O vacancy near the interface of HfO2/SiO2 on Si(001) (model 2), 2.8 Å deep in a-SiO$_2$ beyond interface no. 3 (second interface of SiO$_2$ with HfO$_2$), site bound to 2 Si; TASK (remark: one site in one model; one charge is only metastable; not converged with the cell's size; the same calculation in HSE06 missed its lab check); ε(+2/0) − E$_{VBM}$, Si: -1.06 eV
cubic OsSi [Pm$\bar{3}$m, No. 221], disorder due to antisite defects, Bragg–Williams order parameter 0.75, with 1 for perfect order and 0 for complete disorder, initialized ferromagnetically; PBEsol (remark: run without spin, though such a defect may be magnetic; the lattice partly rebuilt itself on relaxing; relaxed without spin); approximate percentage of the projected density of states at E$_F$ on Si atoms: 13 %; approximate percentage of the projected density of states at E$_F$ on Os atoms: 87 %
Rh(111) (clean), band of the skeletal bend at N bonded to two C and two Rh (mixed with the skeletal bend at Rh bonded to N and 9 Rh; the lower in wavenumber of 2 such; one mode per cell) at the reacting site before the step NMe2* + H* → HNMe2 (earlier: HNMe2 dissociates at a bond to H), cell area 1.0 nm²; r2SCAN+rVV10 (remark: such values missed their lab check in r2SCAN+rVV10); harmonic normal-mode frequency: 304 cm⁻¹; ω$_{harm}$ (D in place of H): 276 cm⁻¹
interstitial H in the subsurface of Ni/Si-terminated NiSi(010), lattice parameters b < a < c, adsorbed H at 10.4 atoms/nm² (6 per cell), the weakest-bound one placed in its lowest-energy site 2.15 to 4.3 Å deep, others left on the surface; rev-vdW-DF2; maximum host displacement Δr$_{max}$ due to all H atoms in the cell: 0.14 angstrom; energy needed to deform the host lattice to accommodate all H atoms in the cell: 0.44 eV